First-principles data

## tetragonal GdMgAsO [P4/nmm]
MACE-MPA-0 (machine-learned potential) results
E_f: -2.01 eV/atom